Calculated properties

the aqueous cleavage of the Si-N bond of Si(OH)3-NHSiH3 (a cluster model of silicon nitride) by HF2⁻ (no further explicit waters, etchant at 1 mol/L, associative path) was studied in ωB97M-V/SMD//B3LYP-D4 (remark: this method missed its lab check; with so few waters the separated reactants lie too high, so the etchant seems too reactive), where its ΔEel(separated reactants → product complex) equals -106.5 kJ mol⁻¹.
A defect pair of a Ga-on-Sb antisite defect and interstitial H in zinc-blende GaSb (F-43m) (charge -1, Cs but nearly C3v symmetry, local vibrational mode: the highest of 5, an asymmetric Ga-H-Ga stretch) was studied in r2SCAN (remark: rough, as the stretch pulls hard on its neighbours), where its deuterium isotopic shift Δν in the harmonic approximation (D substituted for the defect H) equals -575.8 cm^-1 and its harmonic H/D frequency ratio with the defect's H replaced by D equals 1.410.
Within r2SCAN, an O atom (bonded to 1 In, 1 Ga and 1 Zn; to 2 In, 1 Ga and 1 Zn without the defect; 3.78 Å from the defect) at an O vacancy (charge 0; the missing O was bonded to 3 In and 1 Zn; nearest metals In at 1.9 Å, Zn at 1.9 Å, In at 2.1 Å, In at 3.2 Å and Zn at 3.5 Å) in amorphous In-Ga-Zn-O (In:Ga:Zn = 3:2:1) (remark: not checked against measurements; a learned potential made the glass; it may ionize in a larger cell; with the core hole its sign may differ) is found to have an initial-state contribution to the O 1s binding energy shift from the average over O atoms in the defect-free film of -0.42 eV and an initial-state ΔBE(O 1s) vs. the same atom without the defect of -0.24 eV.
Within HSE06 at r²SCAN's lattice, S replacing Si in 4H-SiC (P6_3mc) (4H structure, charge state -2, defect point group C1) is found to have a mean S–C distance (defect S to 2 C neighbours) of 1.832 Å.
Within r2SCAN, a defect pair of La replacing Ca and Na replacing Ca in CaF2 (Fm-3m) (energetically preferred configuration in each charge state) (remark: one charge would lose its carrier to a band; not checked against measurements) is found to have a donor level (1+/0) above Ev of -0.14 eV, a pressure coefficient of ε(+1/0) − EV of -8 meV/GPa and a pressure coefficient of EC − ε(+1/0) of 75 meV/GPa.
Hf substituting for one N atom 0.8 Å below the N-terminated (10-11) surface of TaN in the ε phase (Hf moves off-site on relaxation) was studied in rev-vdW-DF2 (remark: this method missed its lab check on pure metals), where its substitution energy of Hf for N, Hf from solid Hf, N returned to gaseous NH3 minus 3/2 H2 equals 2.18 eV.
CH3CH2OH(ads) → CH2CH2OH(ads) + H(ads) on MeCp-covered Ir(111) (1.9 MeCp/nm²) (supercell area of 1.61 nm²) was studied in rev-vdW-DF2, where its dTS(C-H), breaking bond equals 1.44 Å, its imaginary frequency of the transition state (magnitude, rigid slab) equals 803 cm^-1, its net Bader charge on the adsorbate in the activated complex equals 0.02 e and its ZPE correction to Ea,fwd equals -0.13 eV.
the reaction GeCl4(g) + Si2Cl6(g) → GeCl3SiCl3(g) + SiCl4(g) was studied in r²SCAN-D4//ωB97X-D3(BJ) (remark: not checked against measurements), where its ΔH‡(298 K) relative to separated reactants on the singlet surface equals 295.5 kJ mol⁻¹.